Simulation summary

Formula & Case & Theory & Remark & Result \\
\hline
(101) surface of α-cristobalite SiO$_2$ with 4.9 Q³ silanols/nm² & band of the scissor of SiH2 bonded to N and O (one mode per cell) at the reacting site after the step O-SiMe3* + SiH2(NEt2)2 → O-SiH2(NEt2)* + SiMe3(NEt2) (earlier: SiMe3(NMe2) binds at O-H and loses NMe2 as HNMe2), computational cell 1.6 nm² in area & PBEsol & not checked against measurements; the product may have lower forms; rough, from few k-points & IR intensity per cell summed over both in-plane directions 37 km/mol \\
Sb_2 on NH-terminated TiN(111), NH filling every site of the next N layer & most stable cluster geometry obtained, surface reaction not included & RPBE & the same calculation in r2SCAN+rVV10 missed its lab check; the intact adatom is only metastable; an idealized termination & E$_b$/n relative to isolated adatoms (positive = attractive) 1.35 eV; E$_{detach}$ (one atom to an isolated adatom) 2.69 eV \\